Computed values

RPBE//rev-vdW-DF2 predicts that CH3CH(CH3)OH* → CH3C(CH3)OH* + H* on Rh(111) with 2.5 Me-amd per nm² (1.57 nm² cell, Me-amd: N,N'-dimethylacetamidinate) (remark: it binds differently on the clean surface; the clean surface's cell may differ in width) has a ΔEa,app (covered − clean), with gas-phase reference states of 1.03 eV.
DD-PBE0 on HSE06 geometries predicts that a substitutional carbon impurity at the oxygen site neighboring a substitutional magnesium impurity at the zirconium site in monoclinic ZrO2 (P21/c, monoclinic) (charge 0, spin 1, on the O site with 3 Zr at a mean 2.09 Å, about C1 symmetry, nucleus: O with 3 Zr at 2.03 to 2.13 Å, 2.76 Å from the atom with the most spin) (remark: the sign means little, as η is near 1) has a ¹⁷O quadrupolar coupling constant CQ of -0.67 MHz.
rev-vdW-DF2//r2SCAN+rVV10 predicts that initially bare amorphous Al2O3, after replacing 5.4 O per nm² by 2 F each (1.11 nm² cell) (remark: a rebuilt layer, which a real surface needn't reach; one patch of a glass that a learned potential made; the slab may be too thin) has a ΔE_vac vs. the unmodified surface (referenced to the potential deep in the slab) of 1.63 eV.
RPBE//rev-vdW-DF2 predicts that the detachment of the chd ligand from Ir in adsorbed Ir(chd), leaving both Ir and chd adsorbed on Ir(100) (chd: 1,3-cyclohexadiene) (remark: this method puts whole depositions too far uphill) has a reaction energy at infinite separation of the adsorbed species of 0.52 eV.
r2SCAN ΔSCF on r2SCAN+rVV10 geometries gives a surface O atom (bonded to Si, and to Zn of the adsorbate; 0.4 Å below the adsorbate-free surface's top heavy atom) beside the adsorbed product of the step O-ZnCl* + H → O-Zn* + HCl (earlier: ZnCl2 binds at O-H and loses Cl as HCl) on α-cristobalite SiO2(101) with 4.9 single silanols per nm² (coverage 0.61 per nm²) (remark: its lab check passed, but had no case like this; the product may have lower forms) an EB(O 1s) (adsorbate-free surface E_vac = 0, calibrated to one experimental line) of 536.35 eV, a XPS chemical shift of O 1s from the substrate component of -1.62 eV, an O 1s BE shift from the substrate line (initial-state part only) of -1.01 eV and a final-state (screening) contribution to the O 1s binding energy shift from the substrate line of -0.61 eV.
HSE06 on r2SCAN geometries gives a Ga atom (bonded to 4 O; to 5 O without the defect; 2.19 Å from the defect) at an O vacancy with one H 3.0 Å away (charge -1; as H on metal; the missing O was bonded to 3 Ga; the metals nearest to the vacant site are Ga at 1.4 Å, Ga at 1.7 Å, Ga at 2.2 Å, Ga at 3.5 Å and Ga at 3.5 Å) in amorphous indium gallium oxide with an atomic In:Ga ratio of 1:5 (remark: such values missed their lab check; a learned potential made the glass; metals trap two of the electrons, and in HSE06 such forms are almost never as stable as charge +1; includes a lasting rearrangement of the glass) a ⁷¹Ga quadrupolar coupling constant C_Q of 17.0 MHz.
r2SCAN ΔSCF gives an O atom (neighbours Ga at 1.83 Å (which has 5 O), Ga at 1.99 Å (6 O), In at 2.14 Å (5 O), In at 2.36 Å (5 O); 2.85 Å from the defect) at an O vacancy (charge 0; the missing O was bonded to 4 In; nearest metals In at 1.7 Å, In at 2.3 Å, In at 2.6 Å, In at 2.7 Å and Ga at 2.9 Å) in amorphous indium gallium oxide with an atomic In:Ga ratio of 3:1 (remark: not checked against measurements; a learned potential made the glass; it may ionize in a larger cell) an O 1s BE shift vs. mean O BE of the defect-free film of 0.40 eV.
binary-encounter-Bethe (BEB) theory on Hartree-Fock orbitals with an ωB97M-V threshold predicts that gaseous CoEt(CO)4 (name: tetracarbonyl(ethyl)cobalt) (remark: not checked against measurements; its ionization threshold is unsure) has a total electron-impact ionization cross section at 70 eV of 17.3 Å², a total electron-impact ionization cross section at 100 eV of 17.9 Å², a total electron-impact ionization cross section at 200 eV of 15.8 Å², a total electron-impact ionization cross section at 500 eV of 10.1 Å² and a total electron-impact ionization cross section at 1000 eV of 6.39 Å².